| compound | case | method | remark | result |
|---|---|---|---|---|
| the reaction Ta(NH)Br5* → Ta(NH)Br4* + Br* on N-terminated ε-TaN(10-11) | - | r2SCAN+rVV10//rev-vdW-DF2 | the same calculation in rev-vdW-DF2 missed its lab check | activation barrier relative to the adsorbed reactant 0.02 eV |
| dissociation of (CH3)3CNH* into (CH3)3CN* and H* on Si-terminated hexagonal MoSi2(10-11) | - | optB88-vdW//rev-vdW-DF2 | the same calculation in rev-vdW-DF2 missed its lab check | activation barrier relative to the adsorbed reactant 1.13 eV |
| *CH3OH → *CH3O + *H on Mo3Si(110) (Si-terminated) | - | r2SCAN+rVV10//rev-vdW-DF2 | the same calculation in rev-vdW-DF2 missed its lab check | activation barrier relative to the adsorbed reactant 0.87 eV; Ea,app (from the gas-phase reactant) 0.03 eV |
| reaction Ni(Me-amd)* → Ni(CH3NC(CH3)NCH2)* + H* on Al/Ni-terminated NiAl(110) | Me-amd: N,N'-dimethylacetamidinate | rev-vdW-DF2 | this method missed its lab check | activation barrier relative to the adsorbed reactant 1.12 eV |
| reaction CH2C(CH2)NCHC* → CH2C(CH2)N* + CHC* on Ni-terminated δ-Ni2Si(100) (axes b < a < c) | - | RPBE//rev-vdW-DF2 | the surface itself rearranges | activation barrier relative to the adsorbed reactant 1.18 eV |
| the reaction Ti(N(CH3)2)2(C2H5)Cl* → Ti(N(CH3)2)2Cl* + C2H5* on Al-terminated γ-TiAl(110) | - | RPBE//rev-vdW-DF2 | may include the slab's own magnetism | activation barrier relative to the adsorbed reactant 0.40 eV |
| the reaction C2H6* → 2 CH3* on Si-terminated NbSi2(10-12) | - | RPBE//rev-vdW-DF2 | the reactant is unbound in this method, so this means little | activation barrier relative to the adsorbed reactant 2.49 eV |
| reaction Al(CH3CH(CH2)CH3)(Cp)* → Al(Cp)* + CH3CH(CH2)CH3* on Al-terminated RuAl(100) | - | optB88-vdW//rev-vdW-DF2 | the same calculation in rev-vdW-DF2 missed its lab check; the saddle has no imaginary mode on a rigid slab | activation barrier relative to the adsorbed reactant 0.68 eV |